Computed values

Task: estimate the r2SCAN result for the (100) RuZn$_{16}$Sn$_{15}$As$_{24}$N$_{8}$ surface (#1).
Answer: surface energy 0.7 J/m²

Task: estimate the r2SCAN result for the (001) surface of Mn2Pt5Ga (Pbam).
Answer: surface energy 1.9 J/m²